{"compound": "amorphous InGaZnO4", "system": "Ga atom (bonded to 4 O; 3.33 Å from the defect) at interstitial H (charge -1; as H on metal; nearest metals Zn at 1.7 Å, Zn at 1.8 Å, In at 2.2 Å, Zn at 2.5 Å and In at 3.2 Å)", "method": "HSE06 on r2SCAN geometries", "remark": "such values missed their lab check; a learned potential made the glass; usually not the lowest form at this charge", "gallium-71 quadrupolar coupling C_Q [MHz]": 18.2}
{"compound": "gas-phase reaction e + NiI(NH2) → Ni(NH2) + I⁺ + 2e", "method": "r2SCAN-D4//ωB97X-D3(BJ)", "remark": "not checked against measurements; includes a large, rough spin-orbit shift", "E_th (thermochemical, 0 K) [eV]": 13.61}
{"compound": "Si2Cl6 on fluorinated wurtzite ZnO(10-10), surface F density 11.9 × 10¹⁴ cm⁻²", "system": "coverage 0.75 per nm², reacted: split into Si2Cl4 (on F and O) and 2 × Cl (on Zn), 2 Si-Cl bonds opened", "method": "ωB97M-V//r2SCAN+rVV10", "remark": "not checked against measurements; the surface is metastable, as it has a lower form; other products may be lower", "reaction energy for chemisorption from the gas, with reaction at the surface (negative = exothermic) [eV]": -2.26}
{"compound": "O loss from ClO2⁺ to give ClO⁺ in the gas phase", "method": "ωB97M-V//ωB97X-D3(BJ)", "remark": "not checked against measurements", "ΔE of dissociation at 0 K [eV]": 2.70}
{"compound": "Y2Ru3Ge5", "space_group": "Ibam", "system": "r2SCAN structure, axes c < a < b", "method": "DFT-HSE06", "remark": "this method found a gap on its coarse mesh, which may be false", "a-axis ρ₀λ figure of merit in the constant-mean-free-path approximation [×10⁻¹⁶ Ω m²]": 86.0, "(ρ₀λ)_b, constant mean free path [×10⁻¹⁶ Ω m²]": 321, "c-axis ρ₀λ figure of merit in the constant-mean-free-path approximation [×10⁻¹⁶ Ω m²]": 48.5, "ρλ product (constant mean free path, from the direction-averaged conductivity) [×10⁻¹⁶ Ω m²]": 84.8}
{"compound": "β-silicon nitride", "space_group": "No. 176", "system": "point defect S_N, charge +1, C3h symmetry, atom: the defect's S, with 3 Si as neighbours", "method": "HSE06 at r2SCAN's lattice", "largest wavenumber from the one-atom partial Hessian (rest of the lattice frozen) [cm⁻¹]": 503}
{"compound": "V_O in a-In-Ga-Zn-O (In:Ga:Zn = 1:2:1)", "system": "realization no. 8 of the 171-atom cell", "method": "HSE06 + transition-state theory with r2SCAN prefactors", "remark": "a learned potential made the glass; not checked against measurements; the highest saddle's energy is only estimated; corrected for the glass's own relaxation", "log₁₀ D_q (cm² s⁻¹), q = +2, at 100 °C": -19.2, "log₁₀ D_q (cm² s⁻¹), q = +2, at 200 °C": -15.4, "log₁₀ D_q (cm² s⁻¹), q = +2, at 300 °C": -13.0, "log₁₀ D_q (cm² s⁻¹), q = +2, at 400 °C": -11.3}
{"compound": "Zn in place of one Ru atom in the top plane of the stepped Ru(10-15) surface", "method": "RPBE on rescaled rev-vdW-DF2 geometries", "remark": "the same calculation in rev-vdW-DF2 missed its lab check on pure metals", "formation energy of substitutional Zn on the Ru site (referenced to the elemental solids) [eV]": -1.08, "ΔE_seg (this site minus the equivalent site at 3.9 Å depth) [eV]": -1.47}
{"compound": "LiMgPdSb", "space_group": "No. 216", "system": "relaxed using the r2SCAN functional", "method": "DFT-r2SCAN", "remark": "the lattice has imaginary phonons at 295 K in one or more functionals", "v_F (Fermi-surface average) [×10⁵ m/s]": 6.32}
{"compound": "amorphous mixed oxide of indium, gallium and zinc in the atomic proportions 1:4:1", "system": "O atom (bonded to 1 In and 2 Ga; 3.23 Å from the defect) at an O vacancy (charge +2; the missing O was bonded to 1 In and 2 Ga; nearest metals Ga at 2.1 Å, Ga at 2.3 Å, Ga at 2.5 Å, In at 2.9 Å and Ga at 2.9 Å)", "method": "DFT-r2SCAN", "remark": "such values missed their lab check; a learned potential made the glass", "¹⁷O NMR quadrupolar coupling parameter C_Q [MHz]": 5.78, "electric field gradient asymmetry parameter": 0.39}
{"compound": "a-InGaO (In:Ga = 1:1)", "system": "O atom (bonded to 4 In; 3.76 Å from the defect) at an O vacancy (charge +2; the missing O was bonded to 2 In and 1 Ga; nearest metals Ga at 2.5 Å, In at 2.5 Å, In at 2.6 Å, Ga at 2.7 Å and In at 3.4 Å)", "method": "LAK on r2SCAN geometries", "remark": "such values missed their lab check; a learned potential made the glass", "¹⁷O NMR quadrupolar coupling parameter C_Q [MHz]": 2.58}
{"compound": "TiAl", "space_group": "P4/mmm", "system": "free-standing 0.85 nm diameter [100] nanowire, indices of the four-atom cell, 14 atoms per repeat, as Al7Ti7, in a competing spin state with moments of up to 1.25 μB that sum to 3.53 μB", "method": "RPBE on rescaled r2SCAN geometries", "total energy per 14-atom cell referenced to the spin configuration whose moments reach 1.3 μB and add up to 4.79 μB [eV]": 0.042}
{"compound": "GeAsSe", "space_group": "No. 52", "system": "point defect Si_Se", "method": "DFT-HSE06", "shortest Si–Ge bond length, q = +2 [angstrom]": 2.33, "displacement of Si from the lattice site in charge state +2 [angstrom]": 1.09, "shortest Si–Ge bond length, q = 0 [angstrom]": 2.36, "displacement of Si from the lattice site in charge state 0 [angstrom]": 0.75, "shortest Si–Ge bond length, q = -2 [angstrom]": 2.39, "displacement of Si from the lattice site in charge state -2 [angstrom]": 0.37}
{"compound": "cyclo[C(CH3)(SiCl)CHCHCHCH] adsorbed on Sc/Si-terminated ScSi(010) (axes c < a < b)", "method": "RPBE//rev-vdW-DF2", "remark": "the same calculation in rev-vdW-DF2 missed its lab check; some starts fell apart, so it may be short-lived", "ΔE_form (ref. CH4(g), SiH4(g), HCl(g), H2(g)) [eV]": 7.72}
{"compound": "non-crystalline Al2O3 with 7.2 surface OH groups per square nanometer", "system": "reaction C6H6O3P* + H* → C6H6 + HO3P* at a full inhibitor layer of phenylphosphonic acid (bound by PhPO3H2 + OH* → PC6H6O3* + H2O; 3.6 per nm²), surface cell area 1.11 nm²", "method": "transition-state theory on r2SCAN+rVV10", "remark": "this method missed its lab check on layers' densities and losses; a higher saddle may lie on the way; one patch of a glass that a learned potential made; the slab has a lower form", "forward Arrhenius activation energy at 250 °C [eV]": 2.63, "log10 of the forward pre-exponential factor (in s⁻¹) at 250 °C": 13.2, "log10 of the forward rate coefficient in s⁻¹ at 250 °C": -12.2, "log10(k_−1/s⁻¹) for the reverse step at 250 °C": -16.8}
{"compound": "Rh_4 on clean Ta-terminated θ-TaN(0001)", "system": "lowest-energy 2D structure, lying flat", "method": "DFT-PBEsol", "shortest Rh-Rh distance in the cluster [angstrom]": 2.87, "d_min(Ta_surf) [angstrom]": 2.46, "q_B(cluster) [e]": -3.07, "Σm_Hirshfeld over the cluster atoms (spin only) [μ_B]": 0.0, "cluster–support adhesion energy, E_adh (gas-phase cluster fixed in the adsorbed geometry as reference, positive for binding) [eV]": 24.56}
{"compound": "non-crystalline SiO2 with 4.1 surface OH groups per square nanometer", "system": "reaction O-[C2H6ClSi]* + MoO2Cl2 → O-MoOCl2(O[C2H6ClSi])* at a full inhibitor layer of dichlorodimethylsilane (bound by SiMe2Cl2 + H* → SiC2H6Cl* + HCl; 2.8 per nm²), less one molecule per cell,, 1.45 nm² supercell, gas pressure 10 Pa", "method": "transition-state theory on HSE06-D3(BJ)//r2SCAN+rVV10", "remark": "not checked against measurements; an unconfirmed saddle; one patch of a glass that a learned potential made; the product can fall back, so it assumes a further step that takes 1 s; the slab has a lower form; with estimated vibrations", "log₁₀ of the net reaction rate per surface site (s⁻¹) at 250 °C, side reactions ignored": -13.3, "log₁₀ of the net reaction rate per surface site (s⁻¹) at 400 °C, side reactions ignored": -10.5, "log₁₀ of the net reaction rate per surface site (s⁻¹) at 550 °C, side reactions ignored": -10.4}
{"compound": "bare, unpassivated (100) TaC", "system": "surface C atom (bonded to 6 Ta; 2.2 Å below the surface's top heavy atom; one of 13 alike)", "method": "r2SCAN+rVV10", "minimum bond distance r_min(C–Ta) [angstrom]": 2.07, "d_max(C–Ta) [angstrom]": 2.25}
{"compound": "the aqueous cleavage of the Si-N bond of Si(NH2)3-N(CH3)2 (a cluster model of SiCN) by acid hydrolysis with H3O⁺", "system": "3 further explicit waters, etchant at 1 mol/L, an alternative to the lowest path found, associative path", "method": "PBE0-D3(BJ)/SMD//B3LYP-D4", "remark": "this method missed its lab check; ωB97M-V's Si-N barriers are far below those from measured etch rates", "overall free-energy barrier ΔG‡ (25 °C, largest climb from the reactants or any earlier minimum) [kJ mol⁻¹]": 36.2}
{"compound": "NiAl", "space_group": "Pm-3m", "system": "Zr on Al's site at the antiphase boundary on (110), with a shift of 1/2[1-11], after sliding sideways from the ideal structure", "method": "RPBE on r2SCAN geometries", "remark": "not checked against measurements", "segregation energy at the site closest to the fault plane (negative = bound) [eV]": -0.232}
{"compound": "w-Al0.67Sc0.33N with Ca at 6.25% of the metal sites and charge-balancing vacancies at 2.08% of the N sites", "system": "unstressed, disorder represented by a single Al29Sc16Ca3N47 quasirandom cell", "method": "r2SCAN+rVV10", "mass density ρ [g/cm3]": 3.334, "effective polar phonon frequency perpendicular to the c axis [cm⁻¹]": 569, "ω_eff,∥ of the polar phonons (∥ c) [cm⁻¹]": 457}
{"compound": "diamond cubic silicon", "system": "point defect C_i, charge -1, Cs symmetry, atom: the defect's C, with 3 Si as neighbours", "method": "DFT-r2SCAN", "on-site IFC along the stiffest principal axis (rest of the lattice fixed) [eV/Å²]": 36.2, "on-site IFC (intermediate axis, other atoms fixed) [eV/Å²]": 25.0, "lowest eigenvalue of the single-atom Hessian (all other atoms frozen) [eV/Å²]": 1.98}
{"compound": "O-terminated TiN(111) with 1 ML O on the sites of the next N layer and H on 1/3 of the O atoms", "system": "(cyclopentadienyl)tris(dimethylamido)hafnium adsorbed, surface cell area 0.93 nm²", "method": "optB88-vdW//r2SCAN+rVV10", "remark": "not checked against measurements; crowded by its periodic images", "adsorption energy for molecular (undissociated) adsorption, negative if favorable [eV]": -1.61}
{"compound": "L12 NbRh3", "system": "J ⟂ [001] within the (110) surface plane, single crystal, Fuchs-Sondheimer-type diffuse surfaces with p = 0", "method": "r2SCAN + a Boltzmann size-effect model", "remark": "not checked against measurements; its bulk resistivity comes from a calculation that missed its lab check", "resistivity of a 5 nm wide square wire at 295 K [μΩ·cm]": 27.8, "resistivity of a 10 nm wide square wire at 295 K [μΩ·cm]": 18.3, "resistivity of a 20 nm wide square wire at 295 K [μΩ·cm]": 13.3}
{"compound": "tetragonal-phase Hf0.5Zr0.5O2 with space group P42/nmc", "system": "epitaxial constraint: polar phase (001), biaxial strain 0%, orientation of lowest energy for this phase, 1 SQS, Hf16Zr16O64", "method": "HSE06 on r2SCAN+rVV10 geometries", "remark": "not checked against measurements", "highest occupied state relative to that of the polar Pca2_1 film (anion alignment) [eV]": -0.17, "lowest unoccupied level relative to that of the polar Pca21 film, aligned at the anions [eV]": 0.10}
{"compound": "a-InZnO (In:Zn = 1:1)", "system": "O atom (bonded to 4 In at 2.14 to 2.60 Å), pristine, quenched model 1", "method": "HSE06 on r2SCAN geometries", "remark": "such values missed their lab check; a learned potential made the glass", "¹⁷O NMR quadrupolar coupling parameter C_Q [MHz]": -2.82}
{"compound": "Na2HgPb", "space_group": "Cmcm", "system": "r2SCAN structure, axes c < b < a", "method": "LAK", "v_F (Fermi-surface average) [×10⁵ m/s]": 4.80}
{"compound": "cubic rocksalt (B1) AlN with 16.7% ytterbium substitution on the cation sublattice", "system": "unstressed, disorder represented by a single Al40Yb8N48 quasirandom cell", "method": "DFT (LDA)", "remark": "the same calculation in r2SCAN+rVV10 missed its lab check", "relative energy with respect to the wurtzite phase [meV per formula unit]": 224.5}
{"compound": "parallel-stacked bilayer WS2 in AbA BcB registry", "system": "biaxial strain of +4%, stacking sequence read from the bottom up, capital letters denote anions", "method": "optB86b-vdW", "remark": "not checked against measurements", "VBM energy with the top-side vacuum level set to zero [eV]": -5.338, "CBM energy referenced to the top-surface vacuum level [eV]": -4.740}
{"compound": "non-crystalline HfO2 with 6.7 surface OH groups per square nanometer", "system": "reaction SiMe2(NMe2)2 → SiMe2(NMe2)* + NMe2* (SiMe2(NMe2)2 = bis(dimethylamino)dimethylsilane), surface cell area 1.19 nm²", "method": "r2SCAN+rVV10", "remark": "this method missed its lab check on barriers; one patch of a glass that a learned potential made", "E_a from the adsorbed state [eV]": 1.36, "transition-state energy relative to the separated reactants [eV]": 0.13}
{"compound": "Al3Ti (titanium trialuminide)", "space_group": "No. 139", "system": "freestanding 0.23-nm-thick (112)-oriented thin film, D022 structure, 1 atomic layer, 300 K, current along [11-1]", "method": "PBEsol on rescaled r2SCAN geometries", "remark": "not checked against measurements", "conductance per unit width in the ballistic limit (Fermi energy shifted by -0.2 eV) [G₀/nm]": 3.43, "conductance per unit width in the ballistic limit (Fermi energy shifted by -0.1 eV) [G₀/nm]": 2.94, "conductance per unit width in the ballistic limit (Fermi energy shifted by +0.1 eV) [G₀/nm]": 2.96, "conductance per unit width in the ballistic limit (Fermi energy shifted by +0.2 eV) [G₀/nm]": 3.12}
{"compound": "zinc-blende indium phosphide", "system": "(V_P–N_P) defect complex, charge +3, Cs symmetry, local vibrational mode: the 2nd highest of 3", "method": "DFT-r2SCAN", "harmonic ¹⁴N → ¹⁵N isotope shift for the defect N atom [cm⁻¹]": -13.8}